First-principles data

Q: What does DFT-HSE06 give for rhombohedral LaBi7Fe6(BO3)14 (R-3, rhombohedral)?
A: The theoretical density is 5.88 g/cm^3 and the decomposition energy ΔEd (compound minus competing phases) is 38 meV/atom.

Task: estimate the DFT-HSE06 result for monoclinic sodium orthotantalate (C2/m, monoclinic).
Answer: theoretical minimum vertical gap between the valence and conduction bands 6.36 eV

Task: estimate the DFT-r2SCAN result for tetragonal Gd2Ti2O5Se2 (I4/mmm, tetragonal).
Answer: cell volume per atom 16.0 Å^3/atom

Q: What does DFT-r2SCAN give for LaZr2N4 (Fd-3m)?
A: The theoretical bandgap is 0.00 eV.

Q: What does DFT-r2SCAN give for a neutral iridium monovacancy in cubic RuIr3Ga4 (Im-3m, cubic)?
A: The change in net magnetic moment per vacancy is 0.00 Bohr magnetons.

Task: estimate the DFT-r2SCAN result for the (1 1 3) surface plane of tetragonal Pt4Au3In (P4/mmm, tetragonal).
Answer: specific surface energy 1.35 J/m^2

Q: What does DFT-r2SCAN give for rhombohedral TcSi15N31F (R3, rhombohedral)?
A: The theoretical density is 4.47 g/cm^3, the decomposition energy ΔEd (compound minus competing phases) is 472 meV/atom and the cohesion energy is 5.25 eV atom⁻¹.

Task: estimate the r²SCAN+rVV10 result for the (10-10) surface plane of trigonal Mg2SI2 (P-3c1, trigonal) (remark: perhaps lowered by a distortion).
Answer: specific surface energy 0.25 J/m^2

Task: estimate the DFT-r2SCAN result for the (1 1 1) surface plane of triclinic Zn15Hf16RuO48 (P1, triclinic) (remark: perhaps lowered by a distortion).
Answer: specific surface energy 1.64 J/m^2

Task: estimate the r²SCAN+rVV10 result for BaIn2GeN4 (I-42m).
Answer: net spin moment 0.00 μB/atom

Q: What does G0W0 with spin-orbit coupling give for tetragonal yttrium pyrogermanate?
A: The theoretical bandgap is 6.70 eV.

Q: What does DFT-r2SCAN give for SrBeBiH (R-3m)?
A: The theoretical bandgap is 0.90 eV.

Task: estimate the r²SCAN+rVV10 result for Ca3Y3ScAl6Sn3O24 (R-3c).
Answer: net spin moment 0.00 μB/atom

Task: estimate the DFT-r2SCAN result for Hf2Nb2Ge2C3 (R-3m).
Answer: shear elastic modulus 96 GPa and modulus of elasticity 247 GPa

Q: What does r²SCAN+rVV10 give for hexagonal Mo2N3 (P63/mcm, hexagonal) (spin-restricted)?
A: The cell volume per atom is 10.6 Å^3/atom.

Q: What does DFT-r2SCAN give for Zr30BeIn4CBi18 (P31m)?
A: The theoretical bandgap is 0.00 eV.

Task: estimate the DFT-r2SCAN result for the (1 1 1) surface plane of orthorhombic CaPd2Ga2 (Fddd, orthorhombic).
Answer: specific surface energy 0.87 J/m^2

Q: What does r²SCAN+rVV10 give for the (10-14) surface plane of rhombohedral SrCaTe2 (R-3m, rhombohedral)?
A: The IP is 4.78 eV.

Task: estimate the DFT-r2SCAN result for Cu3Au-type ZrIr3.
Answer: theoretical density 17.92 g/cm^3, decomposition energy ΔEd (compound minus competing phases) -129 meV/atom, cohesion energy 7.57 eV atom⁻¹ and total DOS at the Fermi energy 0.63 per eV per atom

Task: estimate the r²SCAN+rVV10 result for CaY2HfSe6 (C2/m).
Answer: theoretical density 5.31 g/cm^3 and cohesion energy 5.37 eV atom⁻¹

Task: estimate the HSE06+D3 result for Bi2O3 (P4/nmm).
Answer: formation energy from the elements -1.06 eV atom⁻¹
Experiment gives Bi2O3 (P21/c) a formation enthalpy of -577 kJ/mol (298 K).

Q: What does DFT-r2SCAN give for trigonal NiPtSn2 (P-3m1, trigonal)?
A: The formation energy from the elements is -0.43 eV atom⁻¹.

Task: estimate the r²SCAN+rVV10 result for hexagonal boron nitride (P63/mmc, hexagonal).
Answer: formation energy from the elements -1.40 eV atom⁻¹
When it is measured, the formation enthalpy is -254.4 kJ/mol (hexagonal, 298 K).

Task: estimate the DFT-r2SCAN result for Zn5BeGa2Al10O24 (C2).
Answer: formation energy from the elements -2.78 eV atom⁻¹

Task: estimate the DFT-r2SCAN result for rhombohedral Hf6W3Mo2Re6Zn (R-3m, rhombohedral).
Answer: net spin moment 0.00 μB/atom

Task: estimate the DFT-r2SCAN result for La23TcO25(O2)11F (Pm).
Answer: net spin moment 0.07 μB/atom

Q: What does r²SCAN+rVV10 give for tetragonal indium nitride (P42/mnm, tetragonal)?
A: The shear elastic modulus is 46 GPa and the modulus of elasticity is 123 GPa.

Q: What does r²SCAN+rVV10 give for tetragonal Ba2LuGa3O8 (P4/mmm, tetragonal)?
A: The net spin moment is 0.00 μB/atom.

Q: What does DFT-r2SCAN give for orthorhombic LaUPt2 (Pmmn, orthorhombic)?
A: The maximum local moment m_max is 2.27 Bohr magnetons, the magnetic polarization J is 0.00 T, the modulus of the electron spin polarization P(EF) is 0.00 % and the ferromagnetic stabilization energy relative to the lowest competing magnetic order is -49 meV per magnetic atom.

Q: What does DFT-r2SCAN give for tetragonal LuNi3 (P-4m2, tetragonal)?
A: The theoretical density is 10.79 g/cm^3, the decomposition energy ΔEd (compound minus competing phases) is 48 meV/atom, the cohesion energy is 4.93 eV atom⁻¹ and the total DOS at the Fermi energy is 0.76 per eV per atom.

Q: What does DFT-r2SCAN give for the (0001) surface plane of rhombohedral NiPd (R-3m, rhombohedral) (slab: large)?
A: The E_ads(O) from r2SCAN is 1.97 eV.

Task: estimate the a fit to the RPA's screening (on r²SCAN's bands) result for Ca5Mg4N6 (C2/m).
Answer: screening parameter 1.32 Å⁻¹